amorphous HfO2 with 6.7 OH per nm², (cyclopentadienyl)tris(dimethylamido)hafnium adsorbed on a full inhibitor layer of aniline (bound by aniline + OH* → C6H6N* + H2O; 4.2 per nm²), 1.19 nm² cell by optB88-vdW//r2SCAN+rVV10 (remark: not checked against measurements; one patch of a glass that a learned potential made) => molecular adsorption energy (negative if bound) -0.96 eV
a-Si<sub>3</sub>N<sub>4</sub> with an areal density of 4.3 per nm² for NH<sub>2</sub> and 4.3 per nm² for NH, RuO4 adsorbed on a full inhibitor layer of trichloro(propyl)silane (bound by Si(nPr)Cl3 + H* → SiC3H7Cl2* + HCl; 2.6 per nm²), in-plane cell area 1.16 nm² by optB88-vdW//r2SCAN+rVV10 (remark: not checked against measurements; one patch of a glass that a learned potential made; the slab has a lower form) => molecular adsorption energy (negative if bound) -0.53 eV
bare TiN(100) surface, RuO4 adsorbed on a full inhibitor layer of ethanethiol (bound by EtSH → C2H5S* + ½ H2; 5.0 per nm²), in-plane cell area 1.78 nm² by rev-vdW-DF2//r2SCAN+rVV10 (remark: not checked against measurements; the adsorbed precursor is ionized, so this holds only at about one per cell) => molecular adsorption energy (negative if bound) -0.57 eV
clean Mo(110), p-toluidine adsorbed, in-plane cell area 1.12 nm² by rev-vdW-DF2//r2SCAN+rVV10 (remark: this method missed its lab check on desorption) => molecular adsorption energy (negative if bound) -3.23 eV
amorphous Ta<sub>2</sub>O<sub>5</sub> film surface with an areal OH density of 4.7/nm², tricarbonyl(trimethylenemethane)ruthenium adsorbed on a full inhibitor layer of bis(dimethylamino)dimethylsilane (bound by SiMe2(NMe2)2 + H* → SiC4H12N* + C2H7N; 3.1 per nm²), in-plane cell area 1.27 nm² by HSE06-D3(BJ)//r2SCAN+rVV10 (remark: not checked against measurements; one patch of a glass that a learned potential made; the slab has a lower form) => molecular adsorption energy (negative if bound) -0.44 eV
amorphous Al<sub>2</sub>O<sub>3</sub> film surface with an areal OH density of 7.2/nm², MoCl5 adsorbed on a full inhibitor layer of 1,2,4-triazole (bound by triazole + OH* → C2H2N3* + H2O; 2.7 per nm²), in-plane cell area 1.11 nm² by rev-vdW-DF2//r2SCAN+rVV10 (remark: not checked against measurements; one patch of a glass that a learned potential made; the slab has a lower form) => molecular adsorption energy (negative if bound) -1.53 eV
amorphous SiO2 with 4.1 OH per nm², MoCl5 adsorbed on a full inhibitor layer of 2,2,6,6-tetramethyl-3,5-heptanedione (enol) (bound by Hthd + OH* → C11H19O2* + H2O; 1.4 per nm²), less one molecule per cell,, 1.45 nm² cell by optB88-vdW//r2SCAN+rVV10 (remark: not checked against measurements; one patch of a glass that a learned potential made; the slab has a lower form) => molecular adsorption energy (negative if bound) -1.35 eV
bare Ru(0001), tricarbonyl(trimethylenemethane)ruthenium adsorbed on a full inhibitor layer of C6H6 (bound by C6H6 → C6H6*; 2.5 per nm²), 1.57 nm² cell by optB88-vdW//r2SCAN+rVV10 (remark: not checked against measurements) => molecular adsorption energy (negative if bound) -0.62 eV
clean W(110), tetrakis(dimethylamido)hafnium adsorbed on a full inhibitor layer of butanoic acid (bound by nPrCOOH → C4H7O* + O* + ½ H2; 4.0 per nm²), less one molecule per cell,, in-plane cell area 1.48 nm² by r2SCAN+rVV10 (remark: not checked against measurements) => molecular adsorption energy (negative if bound) -1.24 eV
clean Cu(111), tricarbonyl(2,3-dimethylbutadiene)ruthenium adsorbed on a full inhibitor layer of aniline (bound by aniline → C6H6N* + ½ H2; 5.4 per nm²), in-plane cell area 1.48 nm² by rev-vdW-DF2//r2SCAN+rVV10 (remark: not checked against measurements) => molecular adsorption energy (negative if bound) -0.42 eV